DFT results

Cs2PdCl4 in #139 was studied in HSEsol, where its calculated smallest direct band-gap energy E_g,dir equals 3.49 eV, its density equals 3.34 g/cc and its energy relative to competing phases equals -43 meV atom⁻¹. Measurements on Cs2PdCl4 (tetragonal, P4/mmm) find a density of 3.39 g/cm³.

Within DFT-HSE06, RuPS in P21/c is found to have a calculated smallest direct band-gap energy E_g,dir of 1.82 eV.